{"compound": "TiMnPt2", "space_group": "P4/mmm", "system": "(111) surface", "method": "r2SCAN", "electron work function [eV]": 4.5}